Simulation summary

| formula | symmetry | functional | result |
|---|---|---|---|
| C6H16F6N2OTi | P-1 | r2SCAN+rVV10 | electric field gradient V_zz at O -13.4 ×10²¹ V/m²; η of the EFG at O 0.83; O quadrupolar coupling magnitude 8.31 MHz; O NQR frequency ν_NQR (highest line) 2.26 MHz |
| NH4HgCl2 | Cm | r2SCAN+rVV10 | formation enthalpy -0.58 eV atom⁻¹ |
| intermetallic Ca3GaSn12 | P4/mmm | r2SCAN | (ρλ)_max (worst transport axis) 22.5 ×10⁻¹⁶ Ω m² |
| CuSb | P63/mmc | r2SCAN | average Cu Bader charge -0.04 e; average Sb Bader charge 0.04 e |
| intermetallic Pt2Cu3Ga | C2/c | r2SCAN | formation enthalpy -0.28 eV atom⁻¹ |
| CsNS2O4F2 | P21/c | r2SCAN | m_e* (DOS) 0.61 mₑ; N_C (300 K) 1.2e+19 cm⁻³; energy difference between the first and second conduction bands 0.45 eV; effective hole mass 33 mₑ; valence band DOS mass 18 mₑ; VB effective density of states at 300 K 2e+21 cm⁻³ |
| Fe3Rh2Pt3 | Immm | r2SCAN | average volume per atom 14.0 Å³ per atom |
| intermetallic PtCu2Au | Pmmm | r2SCAN | DOS at the Fermi level 0.29 per eV per atom |